We ran HSE06 on r²SCAN geometries on an H atom (neighbours Zn at 1.58 Å (which has 3 O), Ga at 1.99 Å (4 O); nearest O at 2.45 and 2.46 Å) at an O vacancy holding one H (charge -1; as H on metal; the missing O was bonded to 1 Ga and 3 Zn; nearest metals Zn at 2.0 Å, Ga at 2.0 Å, In at 2.1 Å, Zn at 2.8 Å and Ga at 2.9 Å) in a-InGaZnO4 cooled at a rate of 3 × 10¹² K/s (remark: such values missed their lab check, which had only other elements; a learned potential made the glass; metals trap two of the electrons, and in HSE06 such forms are almost never as stable as charge +1) and found that its ²H quadrupole coupling constant C_Q is 0.057 MHz and its EFG tensor asymmetry is 0.42.